DFT results

| crystal | space group | system | method | remark | result |
|---|---|---|---|---|---|
| YPd4Al3 intermetallic | R-3m | neutral V_Pd (14-fold site), simulation box of 32 atoms | DFT (PBEsol) | - | D(E) averaged from about 0.4 eV below to about 0.4 eV above E_F 0.424 states/eV per atom |
| Zr3Ti3Sn2Pb intermetallic | P-62m | - | HSE03+SOC | - | D(E) averaged from about 0.4 eV below to about 0.4 eV above E_F 0.551 states/eV per atom |
| As2GeIn7N6 | Pmm2 | far configuration | TM | - | D(E) averaged from about 0.4 eV below to about 0.4 eV above E_F 0.123 states/eV per atom |
| Sc2IrAl intermetallic | P4/mmm | neutral V_Sc, simulation box of 32 atoms | r2SCAN meta-GGA | - | D(E) averaged from about 0.4 eV below to about 0.4 eV above E_F 0.468 states/eV per atom |
| zirconium germanide (Zr5Ge3) | P6_3/mcm | Ti_Zr (15-fold site), 1 in every 20 substituted | DFT (PBEsol) | - | D(E) averaged from about 0.4 eV below to about 0.4 eV above E_F 0.561 states/eV per atom |
| HfCu4Al intermetallic | F-43m | - | DFT (PBEsol) | - | D(E) averaged from about 0.4 eV below to about 0.4 eV above E_F 0.440 states/eV per atom |
| AsN2SbTi4 | P-6m2 | Ge_As, 1 in every 4 substituted | DFT-LDA | - | D(E) averaged from about 0.4 eV below to about 0.4 eV above E_F 0.548 states/eV per atom |
| Lu5Ir2 intermetallic | C2/c | - | DFT (PBEsol) | - | D(E) averaged from about 0.4 eV below to about 0.4 eV above E_F 0.850 states/eV per atom |
| platinum copper arsenide (Pt6Cu5As) | Immm | neutral Pt_Cu (site 1 of 3), simulation box of 36 atoms | HSE06 hybrid DFT | - | D(E) averaged from about 0.4 eV below to about 0.4 eV above E_F 0.319 states/eV per atom |
| aluminum zirconium carbide (Al4Zr2C5) | R-3m | In_Al (site 2 of 2), doped with 8.33% indium | DFT-LDA | - | D(E) averaged from about 0.4 eV below to about 0.4 eV above E_F 0.164 states/eV per atom |
| La2Zn5Sn intermetallic | P2_1/m | neutral La_i, simulation box of 32 atoms | vdW-DF2 | - | D(E) averaged from about 0.4 eV below to about 0.4 eV above E_F 0.480 states/eV per atom |
| ScCuIn intermetallic | P6_3/mmc | - | BEEF-vdW | - | D(E) averaged from about 0.4 eV below to about 0.4 eV above E_F 0.731 states/eV per atom |
| Nb2Mo2Co3 | P3m1 | - | r2SCAN meta-GGA | doubtful | D(E) averaged from about 0.4 eV below to about 0.4 eV above E_F 0.921 states/eV per atom; formation energy referenced to the P6/mmm phases of Mo4Co3 and Nb4Co3 -23.15 meV per atom |
| niobium iron phosphide (NbFeP) | Pnma | - | DFT-LDA | - | D(E) averaged from about 0.4 eV below to about 0.4 eV above E_F 0.505 states/eV per atom |
| Ca3Ag2Zn intermetallic | C2/m | Cd_Ag, 1 in every 8 substituted | HSE06 hybrid DFT | - | D(E) averaged from about 0.4 eV below to about 0.4 eV above E_F 0.636 states/eV per atom |
| FePdAl2 intermetallic | P4/mmm | Zn_Al, 1 in every 16 substituted | DFT (PBEsol) | doubtful: the average over energy may be far from the value at the Fermi level itself, and can even change the other way | D(E) averaged from about 0.4 eV below to about 0.4 eV above E_F 0.479 states/eV per atom |
| yttrium gold antimonide (Y5Au2Sb) | I4/mcm | - | r2SCAN meta-GGA | - | D(E) averaged from about 0.4 eV below to about 0.4 eV above E_F 0.780 states/eV per atom |
| SrMgTiPt2 | I-4m2 | - | r2SCAN meta-GGA | - | D(E) averaged from about 0.4 eV below to about 0.4 eV above E_F 0.826 states/eV per atom |
| NbIn intermetallic | I4/mmm | Pb_In, 1 in every 12 substituted | r²SCAN+SOC | doubtful: the cells may differ in a second way, such as a distortion that only some of them made, so their differences needn't come from the stated change | D(E) averaged from about 0.4 eV below to about 0.4 eV above E_F 0.552 states/eV per atom |
| CN4NbZr4 | R3m | neutral V_Zr (site 4 of 4), simulation box of 30 atoms | HSE06 hybrid DFT | - | D(E) averaged from about 0.4 eV below to about 0.4 eV above E_F 0.216 states/eV per atom |
| molybdenum ruthenium cobalt silicide (MoRuCoSi3) | R3m | Mn_Mo (4-fold site), 1 in every 6 substituted | r²SCAN+rVV10 | - | D(E) averaged from about 0.4 eV below to about 0.4 eV above E_F 0.336 states/eV per atom |
| HfZr2CN2 | I4/mmm | - | DFT (PBEsol) | - | D(E) averaged from about 0.4 eV below to about 0.4 eV above E_F 0.257 states/eV per atom |
| S5Se3TaW3 | Pm | neutral V_W (next to 2 S and 4 Se), simulation box of 24 atoms | DFT-LDA | doubtful: the average over energy may be far from the value at the Fermi level itself, and can even change the other way | D(E) averaged from about 0.4 eV below to about 0.4 eV above E_F 0.161 states/eV per atom |
| HfTiFe2Ir2Ga2 | P-4m2 | neutral Hf-on-Fe antisite, 32-atom cell | r2SCAN meta-GGA | doubtful | D(E) averaged from about 0.4 eV below to about 0.4 eV above E_F 0.331 states/eV per atom; near-E_F spin polarization 49.57 %; total spin moment per cell 2.23 μ_B; maximum spin magnetic moment on a single atom 1.292 μ_B |
| ZrCuSn | P63mc | neutral Cu vacancy, 36-atom cell | r²SCAN+SOC | - | D(E) averaged from about 0.4 eV below to about 0.4 eV above E_F 0.375 states/eV per atom |
| indium gallium selenide (In3Ga3Se8) | R-3m | - | revTPSS | - | D(E) averaged from about 0.4 eV below to about 0.4 eV above E_F 0.270 states/eV per atom |
| Zr3Pt2AuAl3 | P31m | - | HSE06 hybrid DFT | - | D(E) averaged from about 0.4 eV below to about 0.4 eV above E_F 0.396 states/eV per atom |
| B11 AgTi | P4/nmm | - | DFT (PBEsol) | - | D(E) averaged from about 0.4 eV below to about 0.4 eV above E_F 0.582 states/eV per atom |
| CN6NbW6 | P3m1 | - | vdW-DF-cx | - | D(E) averaged from about 0.4 eV below to about 0.4 eV above E_F 0.428 states/eV per atom |
| PtNi5Ga2 intermetallic | I4/mmm | - | DFT (PBEsol) | - | D(E) averaged from about 0.4 eV below to about 0.4 eV above E_F 0.973 states/eV per atom; near-E_F spin polarization -26.80 %; maximum spin magnetic moment on a single atom 0.336 μ_B |
| MgCd2Sn2Se5 | Cm | neutral Se vacancy (next to 3 Cd and 3 Mg), 30-atom cell | r²SCAN+SOC | - | D(E) averaged from about 0.4 eV below to about 0.4 eV above E_F 0.041 states/eV per atom |
| Hf3Se4Te2 | P3m1 | neutral V_Se (site 1 of 4), simulation box of 36 atoms | HSE06+D3(BJ) | - | D(E) averaged from about 0.4 eV below to about 0.4 eV above E_F 0.177 states/eV per atom |